First-principles data

We ran harmonic transition-state theory on rev-vdW-DF2 on the elementary step HCHO* → HCO* + H* on CO-covered Mo(110) with 12.5 preadsorbed CO per nm² (1.12 nm² cell) (remark: this method missed its lab check on clean surfaces' barriers; the barrier may be too high, as the path starts above the reactants' lowest state; any barrier to entering the layer is left out) and found that its log10 of the reactive uptake coefficient at 300 °C, excluding site blocking by the layer is -0.4.

We ran harmonic transition-state theory on RPBE//rev-vdW-DF2 on the reaction Ru(EtCp)2* → Ru(cyclo[C(CH2CH3)CCHCHCH])(EtCp)* + H* on Ru(10-15) precovered with 5.9 O per nm² (1.69 nm² cell) (remark: the layer rearranges into a higher form than its reference, and a lower one may exist; the search may have missed a lower arrangement of the layer; may be too fast, as any rise to the separated fragments isn't counted) and found that its log10 of the reactive uptake coefficient at 300 °C, excluding site blocking by the layer is -16.7.

We ran harmonic transition-state theory on RPBE//rev-vdW-DF2 on the NbSi2(10-12) surface reaction NbCl5* → NbCl4* + Cl* (Si-terminated slab, 13.7 at./nm² of preadsorbed Si) (1.53 nm² cell) (remark: the layer has a lower arrangement that the search missed; the surface itself rearranges; may be too fast, as any rise to the separated fragments isn't counted) and found that its common logarithm of the reaction probability per molecule striking the surface from the gas at 300 °C is -2.2.

When the elementary step HCOOH* → HCOO* + H* on CH2CHCH2-covered Ir(211) with 1.8 preadsorbed CH2CHCH2 per nm² (1.09 nm² cell) is calculated with harmonic transition-state theory on rev-vdW-DF2 (remark: this method missed its lab check on clean surfaces' barriers; the barrier may be too low, as DFT didn't follow the whole path; any barrier to entering the layer is left out), the log10 of the reactive uptake coefficient at 300 °C, excluding site blocking by the layer is 0.0.

When decomposition of AlI3* to AlI2* + I* on Al/Rh-terminated RhAl(110) preloaded with 4.9 I/nm² (1.01 nm² cell) is calculated with harmonic transition-state theory on rev-vdW-DF2 (remark: this method missed its lab check on clean surfaces' barriers; the barrier may be too high, as the path starts above the reactants' lowest state; any barrier to entering the layer is left out; no saddle, and the path may rise further; may be too fast, as any rise to the separated fragments isn't counted), the log10 of the reactive uptake coefficient at 300 °C, excluding site blocking by the layer is -3.2.

When the reaction SiH2Cl2* → SiH2Cl* + Cl* on Ni/Si-terminated NiSi(111) precovered with 8.6 CO per nm² (1.16 nm² cell) is calculated with harmonic transition-state theory on r²SCAN+rVV10//rev-vdW-DF2 (remark: the same calculation in rev-vdW-DF2 missed its lab check on clean surfaces' barriers; the barrier may be too high, as the path starts above the reactants' lowest state; the layer rearranges into a higher form than its reference, and a lower one may exist), the log10 of the reactive uptake coefficient at 300 °C, excluding site blocking by the layer is -27.9.

When the bond scission step SiH2Cl2* → SiHCl2* + H* on the Co/Si-terminated (100) facet of CoSi at an initial coverage of 8.5 Cl* per nm² (1.17 nm² cell) is calculated with harmonic transition-state theory on optB88-vdW//rev-vdW-DF2 (remark: the same calculation in rev-vdW-DF2 missed its lab check on clean surfaces' barriers; the surface itself rearranges; getting through the layer probably has a higher barrier), the log10 of the reactive uptake coefficient at 300 °C, excluding site blocking by the layer is -10.9.

When CuCl dissociation (CuCl* → Cu* + Cl*) on Al-terminated θ-CuAl2(001) carrying 6.2 preadsorbed C2H5 per square nanometre (1.46 nm² cell) is calculated with harmonic transition-state theory on rev-vdW-DF2 (remark: this method missed its lab check on clean surfaces' barriers; the layer has a lower arrangement that the search missed; the surface itself rearranges; any barrier to entering the layer is left out), the log10 of the reactive uptake coefficient at 300 °C, excluding site blocking by the layer is 0.0.